{"compound": "α-quartz SiO2", "space_group": "P3221", "system": "interstitial As", "method": "HSE06", "remark": "a lower state may be missing; a charge may not be stable; this method missed its lab check on levels", "ZPL energy for electron capture by the +1 charge state [eV]": 4.71, "reorganisation energy λ for electron capture by a centre of charge +1 [eV]": 1.76, "average phonon energy for electron capture in charge state +1 [meV]": 56, "classical barrier for nonradiative electron capture in the +1 charge state [eV]": 1.24, "Eem (radiative e⁻ capture, initial charge +1) [eV]": 2.95, "emission bandwidth at 300 K for electron capture by a center of charge +1 [eV]": 0.83}
{"compound": "a-InGaZnO4 (cooling rate 270 K/ps)", "system": "Ga atom (bonded to 4 O at 1.78 to 1.87 Å), sample 2, generated by quenching, no defect introduced", "method": "LAK on r2SCAN geometries", "remark": "such values missed their lab check; a learned potential made the glass; the sign means little, as η is near 1", "C_Q (e²qQ/h) of ⁷¹Ga [MHz]": -17.5}
{"compound": "non-crystalline Al2O3 with 7.2 surface OH groups per square nanometer", "system": "tricarbonyl(trimethylenemethane)ruthenium adsorbed on a full inhibitor layer of acetic acid (bound by AcOH + OH* → C2H3O2* + H2O; 5.4 per nm²), surface cell area 1.11 nm²", "method": "optB88-vdW//r2SCAN+rVV10", "remark": "not checked against measurements; one patch of a glass that a learned potential made; the reference layer relaxed to a lower form; the slab has a lower form", "molecular adsorption energy, E(surface + molecule) − E(surface) − E(molecule) [eV]": -0.70}
{"compound": "CH3CH(CH3)CH3/θ-CuAl2(001) (Al-terminated)", "method": "detailed balance with unit sticking on r2SCAN+rVV10//rev-vdW-DF2", "remark": "the same calculation in rev-vdW-DF2 missed its lab check on binding energies", "log10(kd/s⁻¹) for desorption at 200 °C": 12.0, "log10(kd/s⁻¹) for desorption at 300 °C": 12.4, "log10(kd/s⁻¹) for desorption at 400 °C": 12.7}
{"compound": "an isolated pair of neutral Mn and Cs atoms", "system": "lowest electronic state found, spin-unrestricted", "method": "scalar-relativistic Hartree-Fock", "remark": "unlike r2SCAN's", "net number of unpaired spins at a separation of 2.6 Å": 8, "net number of unpaired spins at a separation of 2.8 Å": 6, "net number of unpaired spins at a separation of 3 Å": 6, "net number of unpaired spins at a separation of 3.25 Å": 6}
{"compound": "pristine Al(111)", "system": "surface Al atom (bonded to 9 Al, and to Mo of the adsorbate; 0.1 Å below the adsorbate-free surface's top heavy atom) beside the adsorbed product of the step MoO2Cl2 → MoO2Cl* + Cl*, surface coverage 0.91 nm⁻²", "method": "PBEsol ΔSCF on r2SCAN+rVV10 geometries", "remark": "its lab check passed, but had no case like this; not fully relaxed in its magnetic state; the product may have lower forms", "Al 2p3/2 core-level binding energy relative to EF (calibrated against one experimental peak) [eV]": 72.39, "ΔBE(Al 2p3/2) vs. the substrate peak [eV]": -0.25}
{"compound": "an O vacancy with 2 N in place of 2 O beside it near the interface of amorphous SiO2 on amorphous InGaZnO4 (model 2)", "system": "3.2 Å into the amorphous InGaZnO4 from interface 1", "method": "HSE06", "remark": "one site in one model; the defect moves or rebonds away from this site", "integrated spin density in charge state +2 [μ_B]": 0.00}
{"compound": "Cl dopant at the O site of amorphous In-Ga-O with cation ratio In:Ga = 1:5", "system": "O site, first coordination shell in the undefected structure: 3 Ga at 1.84, 1.84, 1.92 Å", "method": "HSE06", "remark": "a learned potential made the glass; not checked against measurements; one site in one model; includes a lasting rearrangement of the glass", "(+/−) charge transition level below the CBM [eV]": 0.06}